Within r2SCAN+rVV10 with HSE06 band edges, Cu_W in 2H-WSe₂ (space group P6₃/mmc, hexagonal) (remark: less sure for a partly filled d or f shell; this method missed its lab check) is found to have a (−/0) acceptor level above the valence band of 0.62 eV, a (−/0) acceptor level below the conduction band of 0.88 eV, a (2−/−) double acceptor level above the valence band of 1.16 eV and a (2−/−) double acceptor level below the conduction band of 0.34 eV. A copper atom occupying a boron lattice site in zinc-blende BP was studied in G₀W₀@r2SCAN + r2SCAN relaxation energies (remark: less sure for a partly filled d or f shell; may be too deep; not converged with the cell's size; not checked against measurements), where its (0/+) donor level above the valence band equals 0.45 eV. Within DD-RSH-CAM, Clᵢ in HfSiO₄ (space group I4₁/amd, tetragonal) (remark: a lower state may be missing; the guest may have taken a host atom's site; this method missed its lab check) is found to have a (3−/−) transition level above the valence band of 7.18 eV and a (3−/−) transition level below the conduction band of 1.68 eV. The N_O–Va_O complex in ZnGaInO₄ (space group P2/m, monoclinic) (ordered cation sublattice, most stable configuration taken separately for each charge state) was studied in HSE06 (remark: its two charges lie on unlike sites or axes; not checked against measurements), where its (−/+) transition level above the valence band equals 2.89 eV, its pressure derivative of the (+1/-1) level position above the valence-band maximum equals -20 meV/GPa and its linear pressure coefficient of E_CBM − ε(+1/-1) equals 43 meV/GPa. Within HSE06, Znᵢ in Si (N↑ − N↓ equivalent to 1 μB at q = +1 and 0 μB at q = 0) is found to have a (0/+) donor level above the valence band of 0.72 eV and a (0/+) donor level below the conduction band of 0.42 eV. Pdᵢ in hexagonal BN was studied in r2SCAN+rVV10 with HSE06 band edges (remark: a lower state may be missing; less sure for a partly filled d or f shell; a charge may not be stable; an unsure finite-size correction; the host's gap may be too narrow), where its (+/2+) double donor level above the valence band equals 0.27 eV and its (+/2+) double donor level below the conduction band equals 5.24 eV. Ir_Al in ordered In₀.₁₂₅Al₀.₈₇₅N (space group Cm, monoclinic) (chemically ordered alloy, 4b site, 4 N neighbors, mean bond length 1.90 Å) was studied in r2SCAN with HSE06 band edges (remark: spin-orbit coupling matters here, and is left out; less sure for a partly filled d or f shell; the host's gap may be too narrow), where its (+/2+) double donor level above the valence band equals 1.41 eV, its (+/2+) double donor level below the conduction band equals 3.12 eV, its (0/+) donor level above the valence band equals 2.22 eV, its (0/+) donor level below the conduction band equals 2.31 eV, its (−/0) acceptor level above the valence band equals 3.18 eV and its (−/0) acceptor level below the conduction band equals 1.35 eV. Within dielectric-dependent range-separated hybrid r2SCAN, W-site Ni in free-standing 2H-WS₂ single layer (remark: such values missed their lab check) is found to have a (0/+) donor level above the valence band of 0.66 eV, a (0/+) donor level below the conduction band of 2.27 eV, a defect level ε(+1/0) with respect to the vacuum level of -5.77 eV, a (−/0) acceptor level above the valence band of 1.66 eV, a (−/0) acceptor level below the conduction band of 1.27 eV and a defect level ε(0/-1) with respect to the vacuum level of -4.77 eV.